## amorphous Ga-Zn mixed oxide with a molar Ga-to-Zn ratio of 5:1, O atom (bonded to 2 Ga and 1 Zn; 3.15 Å from the defect) at interstitial H (charge +1; as a hydroxyl; nearest metals Ga at 2.3 Å, Zn at 2.4 Å, Zn at 2.8 Å, Ga at 3.0 Å and Ga at 3.3 Å)
r2SCAN results
remark: not checked against measurements; a learned potential made the glass; without the cell's charged background, about 0.2 eV higher per unit of positive charge; with the core hole its sign may differ
initial-state contribution to the O 1s binding energy shift from the average over O atoms in the defect-free film: 0.14 eV
defect-induced initial-state shift in the O 1s binding energy of the same atom: 0.24 eV

## amorphous In-Ga-Zn oxide (In:Ga:Zn = 1:4:1), O atom (bonded to 1 In, 1 Ga and 1 Zn; 2.01 Å from the defect) at interstitial H (charge -1; as a hydroxyl; nearest metals Ga at 2.5 Å, In at 2.7 Å, In at 2.8 Å, In at 3.2 Å and Ga at 3.2 Å)
r2SCAN results
remark: not checked against measurements; a learned potential made the glass; metals trap two of the electrons, and in HSE06 such forms are almost never as stable as charge +1; without the cell's charged background, about 0.2 eV higher per unit of positive charge; with the core hole its sign may differ
initial-state contribution to the O 1s binding energy shift from the average over O atoms in the defect-free film: -0.03 eV
defect-induced initial-state shift in the O 1s binding energy of the same atom: 0.13 eV

## a-In–Ga–Zn–O with cation ratio In:Ga:Zn = 5:1:6, O atom (bonded to 3 In; 3.34 Å from the defect) at two interstitial H from a split H2 (charge 0; as one H on metal and a hydroxyl; the metals nearest to either H are Zn at 1.7 Å, Zn at 1.8 Å, In at 2.7 Å, Zn at 2.7 Å and Zn at 2.7 Å)
r2SCAN results
remark: not checked against measurements; a learned potential made the glass; with the core hole its sign may differ
initial-state contribution to the O 1s binding energy shift from the average over O atoms in the defect-free film: -0.04 eV
defect-induced initial-state shift in the O 1s binding energy of the same atom: 0.07 eV

## amorphous In-Ga oxide (In:Ga = 1:2), O atom (bonded to 2 In and 1 Ga; 3.59 Å from the defect) at an O vacancy (charge +2; the missing O was bonded to 2 In and 1 Ga; nearest metals Ga at 2.0 Å, In at 2.1 Å, In at 2.5 Å, In at 3.0 Å and In at 3.2 Å)
r2SCAN results
remark: not checked against measurements; a learned potential made the glass; without the cell's charged background, about 0.2 eV higher per unit of positive charge; with the core hole its sign may differ
initial-state contribution to the O 1s binding energy shift from the average over O atoms in the defect-free film: -0.05 eV
defect-induced initial-state shift in the O 1s binding energy of the same atom: 0.09 eV

## a-In–Ga–Zn–O with cation ratio In:Ga:Zn = 5:1:3, O atom (bonded to 4 In; to 4 In and 1 Zn without the defect; 3.00 Å from the defect) at an O vacancy holding one H (charge -1; as H on metal; the missing O was bonded to 2 In and 2 Zn; nearest metals In at 1.6 Å, In at 2.0 Å, Zn at 2.1 Å, Zn at 3.2 Å and Zn at 3.5 Å)
r2SCAN results
remark: not checked against measurements; a learned potential made the glass; metals trap two of the electrons, and in HSE06 such forms are almost never as stable as charge +1; without the cell's charged background, about 0.2 eV higher per unit of positive charge; with the core hole its sign may differ
initial-state contribution to the O 1s binding energy shift from the average over O atoms in the defect-free film: -0.10 eV
defect-induced initial-state shift in the O 1s binding energy of the same atom: -0.46 eV

## a-In–Ga–Zn–O with cation ratio In:Ga:Zn = 2:1:2, O atom (bonded to 2 In and 2 Zn; 3.61 Å from the defect) at an O vacancy holding two H (charge +2; as one H on metal and a hydroxyl; the missing O was bonded to 1 In, 1 Ga and 1 Zn; nearest metals Ga at 1.7 Å, In at 2.3 Å, Zn at 2.4 Å, In at 3.3 Å and Zn at 3.4 Å)
r2SCAN results
remark: not checked against measurements; a learned potential made the glass; without the cell's charged background, about 0.2 eV higher per unit of positive charge; with the core hole its sign may differ
initial-state contribution to the O 1s binding energy shift from the average over O atoms in the defect-free film: 0.15 eV
defect-induced initial-state shift in the O 1s binding energy of the same atom: 0.11 eV

## a-In–Ga–Zn–O with cation ratio In:Ga:Zn = 2:1:3, O atom (bonded to 2 In and 2 Zn; 3.08 Å from the defect) at an O vacancy holding one H (charge -1; as H on metal; the missing O was bonded to 3 In and 1 Zn; nearest metals In at 2.0 Å, In at 2.1 Å, Zn at 2.4 Å, Zn at 3.2 Å and Zn at 3.2 Å)
r2SCAN results
remark: not checked against measurements; a learned potential made the glass; it may ionize in a larger cell; metals trap two of the electrons, and in HSE06 such forms are almost never as stable as charge +1; includes a lasting rearrangement of the glass; without the cell's charged background, about 0.2 eV higher per unit of positive charge; with the core hole its sign may differ
initial-state contribution to the O 1s binding energy shift from the average over O atoms in the defect-free film: 0.09 eV
defect-induced initial-state shift in the O 1s binding energy of the same atom: 0.09 eV

## a-In–Ga–Zn–O with cation ratio In:Ga:Zn = 10:1:1, O atom (bonded to 2 In and 1 Ga; to 3 In and 1 Ga without the defect; 1.56 Å from the defect) at an O vacancy (charge +2; the missing O was bonded to 2 In and 1 Ga; nearest metals Ga at 1.3 Å, In at 2.4 Å, In at 2.5 Å, Zn at 2.9 Å and In at 3.3 Å)
r2SCAN results
remark: not checked against measurements; a learned potential made the glass; includes a lasting rearrangement of the glass; without the cell's charged background, about 0.2 eV higher per unit of positive charge; with the core hole its sign may differ
initial-state contribution to the O 1s binding energy shift from the average over O atoms in the defect-free film: -0.10 eV
defect-induced initial-state shift in the O 1s binding energy of the same atom: 0.07 eV

## a-In–Ga–Zn–O with cation ratio In:Ga:Zn = 4:1:1, O atom (bonded to 4 In; 3.71 Å from the defect) at interstitial H (charge -1; as H on metal; nearest metals In at 1.8 Å, In at 3.1 Å, In at 3.4 Å, In at 3.5 Å and In at 3.5 Å)
r2SCAN results
remark: not checked against measurements; a learned potential made the glass; usually not the lowest form at this charge; without the cell's charged background, about 0.2 eV higher per unit of positive charge; with the core hole its sign may differ
initial-state contribution to the O 1s binding energy shift from the average over O atoms in the defect-free film: 0.07 eV
defect-induced initial-state shift in the O 1s binding energy of the same atom: 0.01 eV

## amorphous Ga2O3, O atom (bonded to 3 Ga; 3.72 Å from the defect) at an O vacancy (charge +2; the missing O was bonded to 3 Ga; nearest metals Ga at 1.9 Å, Ga at 1.9 Å, Ga at 2.0 Å, Ga at 3.1 Å and Ga at 3.2 Å)
r2SCAN results
remark: not checked against measurements; a learned potential made the glass; without the cell's charged background, about 0.2 eV higher per unit of positive charge; with the core hole its sign may differ
initial-state contribution to the O 1s binding energy shift from the average over O atoms in the defect-free film: 0.67 eV
defect-induced initial-state shift in the O 1s binding energy of the same atom: 0.34 eV

## amorphous Ga-Zn mixed oxide with a molar Ga-to-Zn ratio of 2:1, O atom (bonded to 2 Ga and 1 Zn; 2.87 Å from the defect) at interstitial H (charge -1; as H on metal; nearest metals Ga at 1.5 Å, Ga at 3.3 Å, Zn at 3.3 Å, Ga at 3.3 Å and Ga at 3.4 Å)
r2SCAN results
remark: not checked against measurements; a learned potential made the glass; usually not the lowest form at this charge; includes a lasting rearrangement of the glass; without the cell's charged background, about 0.2 eV higher per unit of positive charge; with the core hole its sign may differ
initial-state contribution to the O 1s binding energy shift from the average over O atoms in the defect-free film: -0.33 eV
defect-induced initial-state shift in the O 1s binding energy of the same atom: -0.35 eV

## amorphous In-Zn oxide (In:Zn = 2:1), O atom (bonded to 3 In and 1 Zn; 3.94 Å from the defect) at interstitial H (charge -1; as a hydroxyl; nearest metals Zn at 2.1 Å, Zn at 2.4 Å, In at 2.7 Å, In at 2.8 Å and In at 2.9 Å)
r2SCAN results
remark: not checked against measurements; a learned potential made the glass; it may ionize in a larger cell; metals trap two of the electrons, and in HSE06 such forms are almost never as stable as charge +1; without the cell's charged background, about 0.2 eV higher per unit of positive charge; with the core hole its sign may differ
initial-state contribution to the O 1s binding energy shift from the average over O atoms in the defect-free film: -0.04 eV
defect-induced initial-state shift in the O 1s binding energy of the same atom: 0.03 eV

## amorphous In2O3, O atom (bonded to 4 In; to 3 In without the defect; 2.72 Å from the defect) at an O vacancy (charge +2; the missing O was bonded to 4 In; nearest metals In at 2.3 Å, In at 2.5 Å, In at 2.5 Å, In at 2.7 Å and In at 3.7 Å)
r2SCAN results
remark: not checked against measurements; a learned potential made the glass; without the cell's charged background, about 0.2 eV higher per unit of positive charge; with the core hole its sign may differ
initial-state contribution to the O 1s binding energy shift from the average over O atoms in the defect-free film: 0.14 eV
defect-induced initial-state shift in the O 1s binding energy of the same atom: 0.49 eV

## amorphous In-Ga oxide (In:Ga = 2:1), O atom (bonded to 1 In and 2 Ga; 3.04 Å from the defect) at interstitial H (charge -1; as H on metal; nearest metals In at 1.9 Å, In at 1.9 Å, Ga at 2.3 Å, In at 3.2 Å and Ga at 3.3 Å)
r2SCAN results
remark: not checked against measurements; a learned potential made the glass; usually not the lowest form at this charge; without the cell's charged background, about 0.2 eV higher per unit of positive charge; with the core hole its sign may differ
initial-state contribution to the O 1s binding energy shift from the average over O atoms in the defect-free film: 0.21 eV
defect-induced initial-state shift in the O 1s binding energy of the same atom: -0.13 eV

## a-InGaZnO4 (low density, 5.24 g/cc), O atom (bonded to 1 Ga and 3 Zn; 3.05 Å from the defect) at an O vacancy holding one H (charge -1; as H on metal; the missing O was bonded to 1 In, 1 Ga and 1 Zn; nearest metals Ga at 1.5 Å, Zn at 1.7 Å, In at 2.3 Å, Zn at 3.0 Å and Zn at 3.3 Å)
r2SCAN results
remark: not checked against measurements; a learned potential made the glass; it may ionize in a larger cell; metals trap two of the electrons, and in HSE06 such forms are almost never as stable as charge +1; without the cell's charged background, about 0.2 eV higher per unit of positive charge; with the core hole its sign may differ
initial-state contribution to the O 1s binding energy shift from the average over O atoms in the defect-free film: 0.15 eV
defect-induced initial-state shift in the O 1s binding energy of the same atom: -0.25 eV

## amorphous Ga-Zn mixed oxide with a molar Ga-to-Zn ratio of 1:1, O atom (bonded to 3 Ga; 3.13 Å from the defect) at an O vacancy (charge +2; the missing O was bonded to 2 Ga and 1 Zn; nearest metals Ga at 1.7 Å, Ga at 2.0 Å, Zn at 2.3 Å, Ga at 2.6 Å and Ga at 2.7 Å)
r2SCAN results
remark: not checked against measurements; a learned potential made the glass; without the cell's charged background, about 0.2 eV higher per unit of positive charge; with the core hole its sign may differ
initial-state contribution to the O 1s binding energy shift from the average over O atoms in the defect-free film: 0.63 eV
defect-induced initial-state shift in the O 1s binding energy of the same atom: 0.13 eV

## amorphous Ga-Zn mixed oxide with a molar Ga-to-Zn ratio of 1:5, O atom (bonded to 1 Ga and 3 Zn; 3.27 Å from the defect) at an O vacancy (charge 0; the missing O was bonded to 1 Ga and 3 Zn; nearest metals Zn at 1.4 Å, Zn at 1.8 Å, Zn at 1.9 Å, Ga at 3.0 Å and Zn at 3.4 Å)
r2SCAN results
remark: not checked against measurements; a learned potential made the glass; includes a lasting rearrangement of the glass; with the core hole its sign may differ
initial-state contribution to the O 1s binding energy shift from the average over O atoms in the defect-free film: 0.40 eV
defect-induced initial-state shift in the O 1s binding energy of the same atom: -0.22 eV

## amorphous In-Ga mixed oxide with a molar In-to-Ga ratio of 1:5, O atom (bonded to 3 Ga; 2.43 Å from the defect) at interstitial H (charge -1; as H on metal; nearest metals Ga at 1.6 Å, Ga at 1.7 Å, Ga at 2.7 Å, Ga at 3.1 Å and Ga at 3.1 Å)
r2SCAN results
remark: not checked against measurements; a learned potential made the glass; usually not the lowest form at this charge; without the cell's charged background, about 0.2 eV higher per unit of positive charge; with the core hole its sign may differ
initial-state contribution to the O 1s binding energy shift from the average over O atoms in the defect-free film: 0.00 eV
defect-induced initial-state shift in the O 1s binding energy of the same atom: -0.39 eV

## amorphous Ga-Zn mixed oxide with a molar Ga-to-Zn ratio of 1:2, O atom (bonded to 4 Zn; 3.83 Å from the defect) at interstitial H (charge +1; as a hydroxyl; nearest metals Ga at 2.4 Å, Zn at 2.4 Å, Zn at 2.5 Å, Zn at 2.9 Å and Zn at 3.0 Å)
r2SCAN results
remark: not checked against measurements; a learned potential made the glass; includes a lasting rearrangement of the glass; without the cell's charged background, about 0.2 eV higher per unit of positive charge; with the core hole its sign may differ
initial-state contribution to the O 1s binding energy shift from the average over O atoms in the defect-free film: -0.48 eV
defect-induced initial-state shift in the O 1s binding energy of the same atom: 0.22 eV

## amorphous In-Ga mixed oxide with a molar In-to-Ga ratio of 1:1, O atom (bonded to 1 In and 2 Ga; 2.91 Å from the defect) at an O vacancy holding two H (charge +2; as one H on metal and a hydroxyl; the missing O was bonded to 2 In and 1 Ga; nearest metals Ga at 1.8 Å, In at 2.3 Å, In at 2.9 Å, In at 3.7 Å and Ga at 3.7 Å)
r2SCAN results
remark: not checked against measurements; a learned potential made the glass; without the cell's charged background, about 0.2 eV higher per unit of positive charge; with the core hole its sign may differ
initial-state contribution to the O 1s binding energy shift from the average over O atoms in the defect-free film: 0.08 eV
defect-induced initial-state shift in the O 1s binding energy of the same atom: 0.05 eV

## a-In–Ga–Zn–O with cation ratio In:Ga:Zn = 3:2:1, O atom (bonded to 2 In and 1 Ga; to 3 In without the defect; 2.74 Å from the defect) at an O vacancy holding two H (charge 0; as two H on metals; the missing O was bonded to 2 In, 1 Ga and 1 Zn; nearest metals Zn at 1.7 Å, Ga at 2.0 Å, In at 2.8 Å, In at 2.8 Å and In at 3.2 Å)
r2SCAN results
remark: not checked against measurements; a learned potential made the glass; includes a lasting rearrangement of the glass; with the core hole its sign may differ
initial-state contribution to the O 1s binding energy shift from the average over O atoms in the defect-free film: 0.07 eV
defect-induced initial-state shift in the O 1s binding energy of the same atom: 0.12 eV

## amorphous In-Ga mixed oxide with a molar In-to-Ga ratio of 3:1, O atom (bonded to 2 In and 1 Ga; 2.67 Å from the defect) at interstitial H (charge -1; as H on metal; nearest metals In at 1.8 Å, Ga at 2.1 Å, In at 2.7 Å, In at 2.9 Å and In at 3.3 Å)
r2SCAN results
remark: not checked against measurements; a learned potential made the glass; usually not the lowest form at this charge; without the cell's charged background, about 0.2 eV higher per unit of positive charge; with the core hole its sign may differ
initial-state contribution to the O 1s binding energy shift from the average over O atoms in the defect-free film: 0.16 eV
defect-induced initial-state shift in the O 1s binding energy of the same atom: -0.24 eV

## amorphous In-Zn mixed oxide with a molar In-to-Zn ratio of 1:1, O atom (bonded to 1 In and 3 Zn; 2.99 Å from the defect) at an O vacancy holding two H (charge +2; as one H on metal and a hydroxyl; the missing O was bonded to 2 In and 2 Zn; nearest metals Zn at 1.9 Å, In at 2.1 Å, Zn at 2.6 Å, In at 3.0 Å and In at 3.6 Å)
r2SCAN results
remark: not checked against measurements; a learned potential made the glass; without the cell's charged background, about 0.2 eV higher per unit of positive charge; with the core hole its sign may differ
initial-state contribution to the O 1s binding energy shift from the average over O atoms in the defect-free film: 0.47 eV
defect-induced initial-state shift in the O 1s binding energy of the same atom: -0.06 eV

## amorphous In-Ga-Zn oxide (In:Ga:Zn = 1:3:2), O atom (of a hydroxyl; neighbours Zn at 1.94 Å (which has 5 O), In at 2.13 Å (4 O); H at 0.977 Å; 0.98 Å from the defect) at interstitial H (charge -1; as a hydroxyl; nearest metals Zn at 2.3 Å, Zn at 2.4 Å, Ga at 2.6 Å, In at 2.6 Å and In at 3.0 Å)
r2SCAN results
remark: not checked against measurements; a learned potential made the glass; metals trap two of the electrons, and in HSE06 such forms are almost never as stable as charge +1; without the cell's charged background, about 0.2 eV higher per unit of positive charge; with the core hole its sign may differ
initial-state contribution to the O 1s binding energy shift from the average over O atoms in the defect-free film: -0.16 eV
defect-induced initial-state shift in the O 1s binding energy of the same atom: 0.83 eV